Simulation summary

PET-OMat-S+D3(BJ) (machine-learned potential) gives tin-site bismuth (Bi_Sn) (site 2 of 2) in trigonal ZrSn2SSe5 (No. 156) (substituted fraction x = 1/8) a ΔE_sub of 0.93 eV.
LDA gives a (1 0 1)-oriented tetragonal Sr-122 surface (No. 139) (11.3 Å thick film) (remark: doubtful) a N(E) within ~0.2 eV of EF of 1.156 states/eV per atom.
optB88-vdW predicts that the (110) surface of TiTaC2 (P4/mmm) (8.8 Å film) has a computed bandgap of 0.00 eV.
vdW-DF-cx predicts that a sheet of W2Mo2Te5Se3 (remark: doubtful) has an E_vac − E_CBM of 3.80 eV.